compound	case	method	remark	result
adsorbed H atom on Br-precovered Mo(110), Br precoverage 6.2 × 10¹⁴ cm⁻²	1.12 nm² cell	RPBE//rev-vdW-DF2	the same calculation in rev-vdW-DF2 missed its lab check on clean surfaces	formation energy (against H2(g)) -0.48 eV; change in adsorption energy from the clean surface (positive if weaker) 0.10 eV
freestanding HfO2 membrane with (011) faces and 8 cation layers, derived from the monoclinic P21/c polymorph	at +1.5% biaxial strain, bare	r2SCAN+rVV10	not checked against measurements	mean bond length in cation layer 1 (counted from the surface, mean of both faces) 2.062 Å; mean bond length in cation layer 2 (counted from the surface, mean of both faces) 2.123 Å; mean bond length in cation layer 3 (counted from the surface, mean of both faces) 2.126 Å; mean bond length in cation layer 4 (counted from the surface, mean of both faces) 2.133 Å